r2SCAN+rVV10 predicts that AcK3Se6Sm2 (C2/m) has a ΔE(VB1–VB2) of 0.00 eV.
r2SCAN meta-GGA gives Lu3O4Br (Cmcm) a ΔE(VB1–VB2) of 0.00 eV.
r2SCAN+rVV10 predicts that Au2Cu2Se7 (P-1) has a ΔE(VB1–VB2) of 0.09 eV.
r2SCAN+rVV10 gives ClSbSr2 (I41/amd) a ΔE(VB1–VB2) of 0.00 eV.